{"compound": "alpha-Ti", "method": "PBEsol+DMFT", "largest paramagnetic-state d-shell local moment at long times [μ_B]": 0.142, "largest instantaneous d-electron local moment [μ_B]": 1.680, "ratio of the quasiparticle effective mass to the band mass": 1.214}